Computed values

compound, space group, case, method, remark, result
ZrMnGe(010), Pnma, 7.4 Å thick film, PBEsol+DMFT, -, maximum dynamically screened moment of a d shell in the paramagnetic state 3.390 μB; largest instantaneous d-electron local moment 3.563 μB
mullite-type Bi2Fe4O9, -, "point defect Cd_Bi, substitution level 1/4", PBEsol+DMFT, not the ground state, maximum dynamically screened moment of a d shell in the paramagnetic state 4.645 μB; largest instantaneous d-electron local moment 4.682 μB
CrNi2Rh, P4/mmm, -, PBEsol+DMFT, -, maximum dynamically screened moment of a d shell in the paramagnetic state 2.361 μB; largest instantaneous d-electron local moment 3.013 μB
Ir2Co2NiAl5, P2/m, -, PBEsol+DMFT, -, maximum dynamically screened moment of a d shell in the paramagnetic state 0.221 μB; largest instantaneous d-electron local moment 1.341 μB; quasiparticle mass enhancement 1/Z 1.341
Co3Ni2Cu5, P3m1, -, PBEsol+DMFT, -, maximum dynamically screened moment of a d shell in the paramagnetic state 1.005 μB; largest instantaneous d-electron local moment 1.677 μB
α-iron, -, "point defect Sc_Fe, substitution level 1/32", PBEsol+DMFT, -, maximum dynamically screened moment of a d shell in the paramagnetic state 1.998 μB; largest instantaneous d-electron local moment 2.473 μB
cubic perovskite BaMoO3, Pm-3m, -, PBEsol+DMFT, -, maximum dynamically screened moment of a d shell in the paramagnetic state 0.484 μB; largest instantaneous d-electron local moment 1.792 μB
NbCo, Pmma, -, PBEsol+DMFT, -, maximum dynamically screened moment of a d shell in the paramagnetic state 0.258 μB; largest instantaneous d-electron local moment 1.745 μB; quasiparticle mass enhancement 1/Z 1.363
Mn5B3, Fmmm, -, PBEsol+DMFT, -, maximum dynamically screened moment of a d shell in the paramagnetic state 0.896 μB; largest instantaneous d-electron local moment 2.122 μB
Ti5NbC2As2, Amm2, -, PBEsol+DMFT, -, maximum dynamically screened moment of a d shell in the paramagnetic state 0.078 μB; largest instantaneous d-electron local moment 1.698 μB; quasiparticle mass enhancement 1/Z 1.136
MnGa3, P42/mnm, "(100) surface, 9.2 Å film", PBEsol+DMFT, -, maximum dynamically screened moment of a d shell in the paramagnetic state 3.041 μB; largest instantaneous d-electron local moment 3.288 μB
HfVS4, P-3m1, "Ga substituting for V, 1 in 6", PBEsol+DMFT, "doubtful: the cells may differ in a second way, such as a distortion that only some of them made, so their differences needn't come from the stated change", maximum dynamically screened moment of a d shell in the paramagnetic state 1.175 μB; largest instantaneous d-electron local moment 2.008 μB